First-principles data

At the WC level, PbLaO2Br (space group I4mm) shows an atomic volume of 21.2 Å^3/atom.
At the PBEsol level, Ta2Nb3CN4 (space group P-6m2) shows an atomic volume of 10.8 Å^3/atom.
At the PBEsol level, In2Ag2SnSb (space group P4mm) shows an atomic volume of 23.4 Å^3/atom.
According to vdW-DF3-opt1, WV2C2 (space group R-3m) has an atomic volume of 10.6 Å^3/atom.
At the MACE-MPA-0 (machine-learned potential) level, ScCo3B (space group Pm-3m) shows an atomic volume of 11.6 Å^3/atom.
At the PBEsol level, In7P4Sb3 (space group R3m) shows an atomic volume of 29.2 Å^3/atom.
At the PET-OMat-S (machine-learned potential) level, LiTlS (space group P3m1) shows an atomic volume of 25.5 Å^3/atom.
According to HSE06, LiAgS (space group Cmme) has an atomic volume of 19.4 Å^3/atom.
At the r2SCAN level, Ti4TaMo3Al2 (space group P4mm) shows an atomic volume of 16.2 Å^3/atom.
According to MS-B86bl, CsRb2Ir3S6 (space group Cm) has an atomic volume of 22.0 Å^3/atom.
According to r²SCAN+D3(BJ), LiCa2SbO (space group P4/mmm) has an atomic volume of 19.5 Å^3/atom.
According to r2SCAN, CoRuPd2Si2 (space group P-4m2) has an atomic volume of 13.6 Å^3/atom.